{"compound": "[Mo(NH2OH)(H2O)5]3+ cation in aqueous media", "system": "octahedral, quartet, ligand bound by 1 O on N, protonated at amine N; ligand, in any protonation state: hydroxylamine", "method": "B3LYP-D4/C-PCM with no outer waters", "bond length from Mo to the ligand's O on N [Å]": 2.045, "shortest bond distance between molybdenum and an aqua ligand [Å]": 2.145, "longest Mo–O(H2O) bond [Å]": 2.176}